Computed values

[DFT (r2SCAN)] Ga₂B₂P₃Sb (R3m, rhombohedral) (remark: without LO-TO splitting): top zone-centre optical mode = 753 1/cm
[DFT-PBEsol] Bi₄Se₃O₄ (Amm2, orthorhombic) (remark: without LO-TO splitting): top zone-centre optical mode = 406 1/cm
[DFT-PBEsol] In5As2Sb3 (R3m) (remark: without LO-TO splitting): top zone-centre optical mode = 206 1/cm
[DFT (r2SCAN)] intermetallic BaEu₄Ca (P4/mmm, tetragonal) (remark: without LO-TO splitting): top zone-centre optical mode = 113 1/cm